compound & space group & method & resistivity × MFP, worst axis [×10⁻¹⁶ Ω m²] \\
\hline
Ga2Sc8Zn & C2/m & r²SCAN & 56.1 \\
Ca2IrZn7 & P-4m2 & r²SCAN & 51.5 \\
SeTi & P2_1/m & r2SCAN+rVV10 & 83.6 \\
Pd2Pt5Sc5 & C2/m & r²SCAN & 20.6 \\